Calculated properties

rutile TiO2 [P42/mnm], Re on Ti's site
functional: DD-RSH-CAM
remark: this charge state isn't settled
Re–O nearest-neighbour bond length for charge 0: 2.00 angstrom
displacement of Re from the lattice site in charge state 0: 0.00 angstrom